According to HISS, interstitial hydrogen near the SiO2/Si(110) heterointerface (distance to interface 2 = 5.2 Å, in a-SiO2, CN(O) = 1 at q = +1, CN(Si) = 1 at q = -1) (remark: one site in one model; the same calculation in HSE06 missed its lab check) has a defect level (+1/-1) above E_V of silicon of 1.38 eV.

At the TASK level, interstitial O near the interface of HfO2/SiO2 on Si(001) (1.1 Å into the amorphous SiO2 from interface 1, the upper (001) face of Si against SiO2, bonded to 2 Si at charge 0, bonded to 2 Si at charge -2) (remark: one site in one model; the defect moves or rebonds away from this site; not converged with the cell's size; its depth differs with its charge; the same calculation in HSE06 missed its lab check) shows a defect level (0/-2) above E_V of silicon of 0.87 eV.